First-principles data

## β-Ga2O3(-201) capped with amorphous Al2O3, O atom (bonded to 3 Al at 1.76 to 2.08 Å; 4.8 Å from the defect's centre; 3.5 Å into the amorphous Al2O3 from the other interface) at an O vacancy (charge 0; 5.4 Å into the amorphous Al2O3 from the interface) in a stack
r2SCAN ΔSCF on HSE06 geometries results
remark: atoms' shifts narrowly missed their lab check; one small model of the interface; the glass has partly ordered
ΔBE (O 1s, same atom, with defect minus without): -0.07 eV

## corundum (alumina), Hf–vacancy complex (Hf_Al–V_Al), charge -2, atom: O with 2 Al at 1.75 to 1.85 Å and 1 Hf at 1.89 Å, 1.9 Å from the defect
PBEsol ΔSCF on r2SCAN geometries results
remark: such values missed their lab check
binding-energy shift of the O 1s photoemission peak from its position in the defect-free material: -1.13 eV

## MIM structure with a monoclinic HfO2(010) dielectric, TiN(001) electrodes and 7.5 × 10¹⁴ cm⁻² of excess O, O atom (bonded to 2 Ti at 1.92 to 2.11 Å and 1 Hf at 2.07 Å; 2.9 Å from the defect's centre; 1.8 Å into the monoclinic HfO2(010) from the electrode's outer plane) at N on O's site (1.5 Å into the monoclinic HfO2(010) from the electrode's outer plane) in a stack
LAK ΔSCF on r2SCAN geometries results
remark: atoms' shifts narrowly missed their lab check; one small model of the interface; includes a wider rearrangement of the stack; the shift's zero is unsure by a few tenths of an eV
O 1s BE shift (zero at the mean line of defect-free monoclinic HfO2(010), 3–5.5 Å from the metal): -1.23 eV

## α-quartz SiO2(0001) with a geminal silanol surface concentration of 9.7 × 10¹⁴ cm⁻², O atom (in a molecule with no bond to the surface; bonded to H and C; donating an H bond to O) of intact adsorbed acetic acid, surface concentration Γ = 0.70 nm⁻²
PBEsol ΔSCF on r2SCAN+rVV10 geometries results
remark: not checked against measurements
XPS chemical shift of O 1s vs. O bonded to H and C in the free AcOH molecule: -0.33 eV

## amorphous HfO2 on amorphous In3GaZn2O8, O atom (bonded to 3 In at 2.16 to 2.39 Å and 1 Hf at 2.19 Å; 4.6 Å from the defect's centre; 1.1 Å into the amorphous In3GaZn2O8 from the interface) at an O vacancy (charge 0; 0.5 Å into the amorphous In3GaZn2O8 from the interface) in a stack
r2SCAN ΔSCF on HSE06 geometries results
remark: atoms' shifts narrowly missed their lab check; one small model of the interface
ΔBE (O 1s, same atom, with defect minus without): 0.08 eV

## a-HfO2/ML-WSe2, O atom (bonded to 2 Hf at 1.96 to 2.00 Å with an angle of 107°; 3.9 Å from the defect's centre; 0.8 Å into the amorphous HfO2 from the interface) at a Se vacancy with added 2 H (charge 0; 2.0 Å into the monolayer WSe2 from the interface) in a stack
PBEsol ΔSCF on HSE06+D3(BJ) geometries results
remark: atoms' shifts narrowly missed their lab check; one small model of the interface
ΔBE (O 1s, same atom, with defect minus without): 0.13 eV
initial-state component of the O 1s CLS vs. the same atom in the defect-free cell: 0.07 eV
final-state (screening) contribution to the O 1s binding energy shift relative to the same atom in the defect-free structure: 0.06 eV

## β-Ga2O3(001) capped with amorphous SiO2, O atom (bonded to 1 Si at 1.64 Å and 2 Ga at 1.94 to 1.96 Å; 0.6 Å into the β-Ga2O3 from the interface) in a stack
r2SCAN ΔSCF on HSE06 geometries results
remark: atoms' shifts narrowly missed their lab check; one small model of the interface
shift in the oxygen 1s binding energy from its average in the interior of the beta-Ga2O3: 0.35 eV

## bare GaAs(110), O atom (bonded to C) of intact adsorbed CO, coverage 0.74 per nm²
HSE06 ΔSCF on r2SCAN+rVV10 geometries results
remark: not checked against measurements; less sure, as electrons probably drifted into a level that the hole pulls down
O 1s core-level shift (CLS) from the line of O bound to C in gas-phase CO: -3.10 eV

## rutile (titanium dioxide), vacancy–H complex (V_O–H_i), charge +1, atom: O with 3 Ti at 1.84 to 2.01 Å, 3.9 Å from the defect
r2SCAN ΔSCF results
remark: such values missed their lab check; the H fills the vacancy
binding-energy shift of the O 1s photoemission peak from its position in the defect-free material: 0.22 eV
initial-state contribution to the O 1s core-level shift relative to the perfect crystal: 0.19 eV
final-state term of the O 1s CLS (referenced to the defect-free bulk): 0.03 eV

## baddeleyite-type hafnium oxide, Nb–N complex (Nb_Hf–N_i), charge +2, atom: O with 1 N at 1.44 Å, 2 Hf at 2.16 to 2.41 Å and 1 Nb at 2.19 Å, 1.4 Å from the defect
PBEsol ΔSCF on r2SCAN geometries results
remark: such values missed their lab check
oxygen 1s core-electron binding energy minus its value at the same site in the defect-free lattice: 2.81 eV
O 1s core-level binding energy shift relative to the average over O sites in the perfect crystal: 2.58 eV

## amorphous 2:1:2 indium-gallium-zinc oxide, O atom (neighbours Ga at 1.91 Å (which has 4 O), Zn at 2.02 Å (4 O), Zn at 2.15 Å (4 O), In at 2.18 Å (5 O); 2.38 Å from the defect) at an O vacancy (charge +2; the missing O was bonded to 1 In, 1 Ga and 2 Zn; nearest metals Ga at 2.1 Å, Zn at 2.4 Å, In at 2.6 Å, Zn at 2.8 Å and In at 3.1 Å)
LAK ΔSCF on r2SCAN geometries results
remark: not checked against measurements; a learned potential made the glass; includes a lasting rearrangement of the glass; without the cell's charged background, about 0.2 eV higher per unit of positive charge
core-electron binding energy shift ΔCEBE of O 1s from the O mean in the defect-free film: 1.10 eV

## Si(001) with an overlayer of HfO2, O atom (bonded to 3 Hf at 2.03 to 2.16 Å; 4.6 Å from the defect's centre; 4.4 Å into the amorphous HfO2 from the interface) at a Si dangling bond (backed by three Si) with added O (charge -1; 0.1 Å into the amorphous HfO2 from the interface) in a stack
PBEsol ΔSCF on HSE06 geometries results
remark: atoms' shifts narrowly missed their lab check; one small model of the interface
ΔBE (O 1s, same atom, with defect minus without): -0.43 eV
initial-state component of the O 1s CLS vs. the same atom in the defect-free cell: -0.33 eV
final-state (screening) contribution to the O 1s binding energy shift relative to the same atom in the defect-free structure: -0.10 eV

## amorphous oxide of In and Ga in the atomic ratio 1:2, O atom (neighbours Ga at 1.80 Å (which has 4 O), Ga at 1.98 Å (5 O), In at 2.29 Å (6 O); 2.59 Å from the defect) at an O vacancy holding one H (charge +1; as H on metal; the missing O was bonded to 1 In and 3 Ga; nearest metals Ga at 1.9 Å, Ga at 1.9 Å, Ga at 2.4 Å, In at 2.7 Å and Ga at 3.2 Å)
r2SCAN ΔSCF results
remark: not checked against measurements; a learned potential made the glass; without the cell's charged background, about 0.2 eV higher per unit of positive charge
core-electron binding energy shift ΔCEBE of O 1s from the O mean in the defect-free film: 0.11 eV

## amorphous oxide of In and Zn in the atomic ratio 5:1, O atom (neighbours In at 2.04 Å (which has 6 O), In at 2.09 Å (6 O), In at 2.09 Å (5 O)), defect-free quenched configuration #5
r2SCAN ΔSCF results
remark: not checked against measurements; a learned potential made the glass
core-electron binding energy shift ΔCEBE of O 1s from the O mean in the defect-free film: -0.44 eV

## TiN(111), with a full layer of NH in the places of the next N, O atom (bonded to O, and to Ti of the surface; one of 2 alike) of intact adsorbed O2, coverage 1.08 per nm²
PBEsol ΔSCF on r2SCAN+rVV10 geometries results
remark: not checked against measurements; an idealized termination; a bond of the surface opens
E_B(O 1s) + Φ(adsorbate-free surface) − E_B(O 1s of O bonded to 2 H in gas-phase H2O): -6.23 eV

## hydroxylated hexagonal La2O3(0001), with 10.0 OH per nm², O atom (in C2H6AlO; bonded to H and Al, and to La of the surface; accepting 2 H bonds from O) of the adsorbed product of the step O-AlEt2* + H2O → O-AlEt(OH)* + C2H6 (earlier: AlEt3 monomer binds at O-H and loses Et as C2H6), coverage 0.83 per nm²
HSE06 ΔSCF on r2SCAN+rVV10 geometries results
remark: its lab check passed, but had no case like this; one of several forms of this termination; the surface is metastable, as it has a lower form; the substrate's O line converged slowly; the product may have lower forms; a little less sure, as it converged slowly
O 1s binding energy shift relative to the substrate peak: 3.88 eV